Calculated properties

Compound	Space group	Theory	Result
rhombohedral ordered Sn0.5GeSi1.5N4	R-3m	PET-OMat-S+D3(BJ) (machine-learned potential)	Voigt–Reuss–Hill shear modulus 185.5 GPa; aggregate Young's modulus Y (VRH) 441.0 GPa; elastic tensor component C11 514.3 GPa; elastic tensor component C12 121.0 GPa; elastic tensor component C13 80.00 GPa; elastic tensor component C33 535.7 GPa
monoclinic GaZnBa	C2/m	PET-OMat-S (machine-learned potential)	Voigt–Reuss–Hill shear modulus 12.00 GPa; aggregate Young's modulus Y (VRH) 31.45 GPa; νH 0.310; polycrystalline longitudinal sound velocity 2.788 km s⁻¹; transverse sound velocity vt of the polycrystalline aggregate 1.463 km s⁻¹; elastic Debye temperature θD 162.6 K
NiAlCu2	I-4m2	EAM (force field)	Voigt–Reuss–Hill shear modulus 21.95 GPa; aggregate Young's modulus Y (VRH) 60.02 GPa; elastic tensor component C11 90.29 GPa; elastic tensor component C12 56.77 GPa; elastic tensor component C13 78.42 GPa; elastic tensor component C33 100.9 GPa
orthorhombic Pt4VMnTa2	Cmmm	PET-OMat-S (machine-learned potential)	Voigt–Reuss–Hill shear modulus 112.4 GPa; aggregate Young's modulus Y (VRH) 285.4 GPa; maximum phonon frequency at Γ (simulation cell) 238.0 cm-1; TaMnPt2–TaVPt2 mixing energy (I4/mmm endmembers as reference) 16.76 meV atom⁻¹; νH 0.270; polycrystalline longitudinal sound velocity 4.577 km s⁻¹
tetragonal ordered Mg0.8Cd0.2S	I-4m2	PET-OMAD-S (machine-learned potential)	Voigt–Reuss–Hill shear modulus 17.19 GPa; aggregate Young's modulus Y (VRH) 46.84 GPa; elastic tensor component C11 85.27 GPa; elastic tensor component C12 35.04 GPa; elastic tensor component C13 50.41 GPa; elastic tensor component C33 68.12 GPa
In2GaAl2As5	R3m	PET-MAD-S 1.6 (machine-learned potential)	Voigt–Reuss–Hill shear modulus 32.71 GPa; aggregate Young's modulus Y (VRH) 83.32 GPa; elastic tensor component C11 109.4 GPa; elastic tensor component C12 39.36 GPa; elastic tensor component C13 32.98 GPa; elastic tensor component C33 123.2 GPa
Ca2GaAl	Cmcm	PET-OMAD-S (machine-learned potential)	Voigt–Reuss–Hill shear modulus 27.60 GPa; aggregate Young's modulus Y (VRH) 67.65 GPa; νH 0.225; polycrystalline longitudinal sound velocity 5.050 km s⁻¹; transverse sound velocity vt of the polycrystalline aggregate 3.007 km s⁻¹; elastic Debye temperature θD 343.3 K
tetragonal ordered Sr0.5Ca0.5S3	P-4	PET-OMAD-S (machine-learned potential)	Voigt–Reuss–Hill shear modulus 26.71 GPa; aggregate Young's modulus Y (VRH) 67.68 GPa; maximum phonon frequency at Γ (simulation cell) 459.5 cm-1; SrS3–CaS3 mixing energy (P-421m endmembers as reference) 1.678 meV atom⁻¹; νH 0.267; polycrystalline longitudinal sound velocity 5.067 km s⁻¹
LiTiRhSn	F-43m	PET-OMAD-S (machine-learned potential)	Voigt–Reuss–Hill shear modulus 54.69 GPa; aggregate Young's modulus Y (VRH) 144.1 GPa; elastic tensor component C11 175.6 GPa; elastic tensor component C12 108.8 GPa; elastic tensor component C44 76.12 GPa; νH 0.317
monoclinic Cd2Ca3Se4Te	Cm	SevenNet-l3i5 (machine-learned potential)	Voigt–Reuss–Hill shear modulus 17.75 GPa; aggregate Young's modulus Y (VRH) 46.23 GPa; maximum phonon frequency at Γ (simulation cell) 183.4 cm-1; νH 0.303; polycrystalline longitudinal sound velocity 3.585 km s⁻¹; transverse sound velocity vt of the polycrystalline aggregate 1.907 km s⁻¹
monoclinic ordered In0.4Ga0.2Al0.4N	Cm	PBEsol	Voigt–Reuss–Hill shear modulus 84.47 GPa; aggregate Young's modulus Y (VRH) 217.3 GPa; maximum phonon frequency at Γ (simulation cell) 716.7 cm-1; Ga3Al2N5–In3Al2N5 mixing energy (Imm2 endmembers as reference) 7.584 meV atom⁻¹; νH 0.286; empirically estimated Vickers hardness 12.76 GPa
rhombohedral AlRuLa2O6	R-3	MACE-MPA-0 (machine-learned potential)	Voigt–Reuss–Hill shear modulus 53.63 GPa; aggregate Young's modulus Y (VRH) 146.0 GPa; elastic tensor component C11 254.3 GPa; elastic tensor component C12 152.2 GPa; elastic tensor component C13 132.5 GPa; elastic tensor component C33 233.9 GPa
cubic InLiC	F-43m	PBEsol	Voigt–Reuss–Hill shear modulus 79.33 GPa; aggregate Young's modulus Y (VRH) 188.5 GPa; elastic tensor component C11 242.9 GPa; elastic tensor component C12 29.55 GPa; elastic tensor component C44 64.96 GPa
monoclinic ordered IrAsTe0.5Se0.5	P21	PET-OMat-S (machine-learned potential)	Voigt–Reuss–Hill shear modulus 88.43 GPa; aggregate Young's modulus Y (VRH) 219.5 GPa; maximum phonon frequency at Γ (simulation cell) 257.4 cm-1; IrAsTe–IrAsSe mixing energy (P213 endmembers as reference) 22.27 meV atom⁻¹; νH 0.241; polycrystalline longitudinal sound velocity 4.934 km s⁻¹
rocksalt MgSe	-	r2SCAN	Voigt–Reuss–Hill shear modulus 46.96 GPa; aggregate Young's modulus Y (VRH) 114.2 GPa; energy difference ΔE with respect to the zincblende phase 9.37 meV atom⁻¹; νH 0.216; polycrystalline longitudinal sound velocity 5.554 km s⁻¹
orthorhombic ZrZn2O4	Pbam	PET-MAD-S 1.6 (machine-learned potential)	Voigt–Reuss–Hill shear modulus 62.01 GPa; aggregate Young's modulus Y (VRH) 165.7 GPa; νH 0.336; polycrystalline longitudinal sound velocity 6.600 km s⁻¹; transverse sound velocity vt of the polycrystalline aggregate 3.283 km s⁻¹; elastic Debye temperature θD 481.9 K